Computed values

PdRbCsBr₃Cl₃ (space group #5)
functional: DFT-r2SCAN
mean atomic volume: 31.2 A^3/atom

CaMgGe (space group F-43m), (110) surface, 19.2 Å film
functional: HSE06@PBE
IP: 3.90 eV

B20 MnSi (space group P213), (001) surface, 6.7 Å film
functional: DFT (LDA)
mean density of states in a window of roughly ±0.2 eV centred on EF: 0.666 states/eV per atom
spin polarization near the Fermi level: -31.96 %
largest local magnetic moment (spin contribution): 2.761 μB

AlInPSb(11-20) (space group #160), d_slab = 8.5 Å
functional: DFT-r2SCAN
CBM depth below vacuum: 3.92 eV